HfZrO4 (Pc), nearest-neighbor Sr_Hf–Mg_Hf pair, polar orthorhombic phase, Hf and Zr in alternate (001) planes, charge -1, spin 1/2, about C1 symmetry, nucleus: Sr with 7 O at 2.32 to 2.49 Å, part of the defect, 3.2 Å from the atom with the most spin; PBEsol on HSE06 geometries (remark: this charge is never the stable one; the sign means little, as η is near 1); quadrupole coupling eQVzz/h of ⁸⁷Sr: -56.8 MHz
monoclinic HfO2 (P21/c), nearest-neighbor Sr_Hf–C_O pair, charge -1, spin 1/2, on the O site with 3 Hf at a mean 2.08 Å, about C1 symmetry, nucleus: Sr with 6 O at 2.27 to 2.48 Å, part of the defect, 2.86 Å from the atom with the most spin; DD-PBE0 on HSE06 geometries; quadrupole coupling eQVzz/h of ⁸⁷Sr: 70.1 MHz; net spin on the atom (in its Voronoi cell): 0.003 electrons